LAK on r²SCAN geometries gives an In atom (bonded to 5 O; 2.90 Å from the defect) at interstitial H (charge -1; as a hydroxyl; nearest metals Ga at 2.6 Å, Ga at 2.7 Å, Zn at 2.8 Å, In at 2.9 Å and In at 3.0 Å) in reduced-density amorphous InGaZnO4 (ρ = 5.53 g cm⁻³) (remark: such values missed their lab check, which had only other elements; a learned potential made the glass; metals trap two of the electrons, and in HSE06 such forms are almost never as stable as charge +1; includes a lasting rearrangement of the glass) a quadrupole coupling C_Q of ¹¹⁵In of 192 MHz.